Simulation summary

ZnAuY2 (space group Fm-3m), neutral point defect Zn_Au, 32-atom cell, from the pure elements by r²SCAN -> E_f 0.97 eV
RuHf2Si2 (space group P4/mbm), neutral point defect V_Hf, 30-atom cell, from the pure elements by r²SCAN -> E_f 3.92 eV
InCu3Au4 (space group C2/m), neutral point defect Au_In, 32-atom cell, from the pure elements by AM05 (remark: doubtful: it includes the strain energy of another functional's geometry) -> E_f 0.51 eV
FeMn3C4 (space group Pmm2) by HSE (remark: doubtful: the cell isn't fully relaxed) -> ΔH_f 0.66 eV atom⁻¹
ordered RbSbS0.5Se1.5 (space group P1), point defect Cl_Se (site 2 of 3), 1 in 12 by r2SCAN+D3(BJ) -> net μ_spin per cell 1 μ_B, largest on-site spin moment 0.300 μ_B
FeCoScGe2 (space group I-4m2), (100) face, 7.7 Å film by HSE (remark: doubtful: it includes the strain energy of another functional's geometry) -> surface energy per unit area 0.70 J m-2
Mo2Ni11PdZn2 (space group I4/mmm) by r²SCAN -> mean atomic volume 11.6 Å3/atom
ordered In0.875Al0.125P0.125Sb0.875 (space group Pm), point defect Hg_In (site 6 of 7), 14.3% Hg by vdW-DF-cx -> near-Fermi-level density of states (DOS, window half-width ≈ 0.4 eV) 0.387 states/eV per atom
WSSe (space group Pmma) by rVV10 (remark: doubtful) -> average electron effective mass 0.55 m_e
Ni2Zr3Si4 (space group C2/m), (010) face, 7.8 Å film by HSE12s -> calculated band gap 0.00 eV
SnZnTi6 (space group P4/mmm) by WC -> near-Fermi-level density of states (DOS, window half-width ≈ 0.4 eV) 1.266 states/eV per atom
NiRhV6 (space group Pm-3) by GGA-PBEsol -> near-Fermi-level density of states (DOS, window half-width ≈ 0.4 eV) 1.102 states/eV per atom, Voigt–Reuss–Hill shear modulus 106.6 GPa, E_Hill 276.5 GPa, elastic constant C11 411.3 GPa, elastic constant C12 134.7 GPa, elastic constant C44 89.47 GPa
Zn2BeSe2Te (space group P3m1), (11-20) face, 9.9 Å film by HSE -> calculated band gap 2.86 eV
TlFr4Br5 (space group I4) by r²SCAN (remark: doubtful) -> average electron effective mass 0.84 m_e
MAX-phase GaV2C, point defect Pb_Ga, 1 in 8 by r²SCAN -> near-Fermi-level density of states (DOS, window half-width ≈ 0.4 eV) 0.597 states/eV per atom
HfSn2Se6 (space group R-3) by HSE12 -> calculated maximum gap around the Fermi energy 1.173 eV, calculated HOMO-LUMO gap 1.173 eV
Zn4KP3 (space group R-3m), (11-20) face, 8.0 Å film by MACE-MPA-0+D3(BJ) (machine-learned potential) -> surface energy per unit area 0.76 J m-2
NiZnYGe2 (space group I-4m2), point defect Zr_Y, 1 in 5 by r²SCAN -> near-Fermi-level density of states (DOS, window half-width ≈ 0.4 eV) 0.234 states/eV per atom
ordered WS1.5Te0.5 (space group C2/m), freestanding sheet, 4 layers by HSE06+D3(BJ) -> calculated min. direct gap 1.874 eV, directionally averaged hole effective mass (harmonic mean) 0.634 m_e
SnPdAu2 (space group I-4m2), point defect Ag_Pd, 1 in 8 by HSE -> substitution energy E_sub 0.84 eV
NiCoTe4 (space group C2/m), (010) face, 5.7 Å film by r²SCAN -> near-Fermi-level density of states (DOS, window half-width ≈ 0.2 eV) 0.720 states/eV per atom
Sc2Ba2Sb2P (space group I4/mmm), (100) face, 12.3 Å film by GGA-PBEsol -> near-Fermi-level density of states (DOS, window half-width ≈ 0.2 eV) 0.734 states/eV per atom
SiTe2 (space group C2/c), neutral point defect Li_i, 36-atom cell by rVV10 -> calculated HOMO-LUMO gap 0.000 eV
ordered K0.2Na0.8I (space group Immm) by vdW-DF-cx -> calculated maximum gap around the Fermi energy 3.633 eV, calculated HOMO-LUMO gap 3.633 eV
ordered W0.4Mo0.6S2 (space group Cm), freestanding sheet, 2 layers by rVV10 (remark: doubtful) -> conduction band minimum below the vacuum level 4.43 eV
ordered BaAgAs0.5Sb0.5 (space group P-6m2), (11-20) face, 4.7 Å film by HISS -> conduction band minimum below the vacuum level 2.42 eV
Y5Te (space group P4/mmm), (110) face, 5.4 Å film by HSE (remark: doubtful: it includes the strain energy of another functional's geometry) -> surface energy per unit area 0.76 J m-2
2H-NbSe2 (space group P6_3/mmc), point defect Bi_Se, 1 in 36 by BEEF-vdW (remark: doubtful: it includes the strain energy of another functional's geometry) -> substitution energy E_sub 1.67 eV
ZnPbTi4N2 (space group P-6m2), neutral Ti vacancy (site 1 of 2), 32-atom cell, from the pure elements by optB88-vdW (remark: doubtful: it includes the strain energy of another functional's geometry) -> E_f 3.14 eV
ordered PdPtSi0.5Ge0.5 (space group Imma) by SOGGA -> ΔH_f -0.60 eV atom⁻¹
HfCu2BaSe4 (space group I222), (100) face, 12.6 Å film by HSE -> surface energy per unit area 0.35 J m-2
Ga5Co2Ba (space group Immm), (010) face, 6.9 Å film by HSE -> work function φ 3.81 eV